DFT results

Task: estimate the RPBE ΔSCF on r2SCAN+rVV10 geometries result for a surface Co atom (bonded to 9 Co, and to Cl of the adsorbate; 0.1 Å above the adsorbate-free surface's top heavy atom; one of 9 alike) beside reacted PCl3 (split into P (on Co) and 3 × Cl (on Co)) on bare (0001)-oriented cobalt surface (at a coverage of 1.19/nm²) (remark: its lab check passed, but had no case like this; other products may be lower; about the mean of a spin-split line).
Answer: Co 2p3/2 relative binding energy (substrate line set to zero) -0.19 eV